Computed values

RPBE + transition-state theory with r2SCAN vibrations gives hexagonal tantalum disilicide (TaSi2) (No. 180) (stoichiometric crystal) (remark: the same calculation in r2SCAN missed its lab check on diffusion in compounds; a lower path may exist) a local Arrhenius slope −k_B ∂ln D/∂(1/T) at 300 °C for net-transport, non-tracer D of Ta within the basal plane of 5.79 eV, a base-10 logarithm of the in-plane (basal) diffusion coefficient of Ta for net transport rather than tracer motion, in cm²/s, at 100 °C of -78.4, a base-10 logarithm of the in-plane (basal) diffusion coefficient of Ta for net transport rather than tracer motion, in cm²/s, at 300 °C of -51.1 and a base-10 logarithm of the in-plane (basal) diffusion coefficient of Ta for net transport rather than tracer motion, in cm²/s, at 400 °C of -43.6.
r2SCAN + transition-state theory with r2SCAN vibrations predicts that tetragonal ditantalum silicide (Ta2Si) (No. 140) (stoichiometric crystal) (remark: this method missed its lab check on diffusion in compounds; a lower path may exist) has a diffusion activation energy Q of Ta in the c direction at 300 °C (net atomic transport, not tracer) of 5.83 eV, a log₁₀(D_c / cm² s⁻¹) for net Ta transport at 100 °C (non-tracer) of -79.7, a log₁₀(D_c / cm² s⁻¹) for net Ta transport at 300 °C (non-tracer) of -52.3, a log₁₀(D_c / cm² s⁻¹) for net Ta transport at 400 °C (non-tracer) of -44.7, a D_0 of Ta for net transport (not tracer), ∥ c of 0.09 cm²/s and a ΔV* for Ta diffusion ∥ c (net transport, not tracer) of 1.09 atomic volumes.